According to r2SCAN+rVV10, a surface Mo atom (bonded to 2 O and 10 Mo, and to S of the adsorbate; 1.1 Å below the adsorbate-free surface's top heavy atom) beside reacted BuSH (split into C4H9S (on Mo) and H (on Mo)) on 0.5 ML O(3-fold hollow)/Mo(110)-(2×1) (adsorbed at an areal density of 0.89/nm²) (remark: other products may be lower) has a shortest bond length Mo-O of 2.06 Å, a longest bond length Mo-O of 2.08 Å, a shortest bond length Mo-Mo of 2.71 Å, a longest bond length Mo-Mo of 3.18 Å and a bond length Mo-S (to the adsorbate) of 2.47 Å.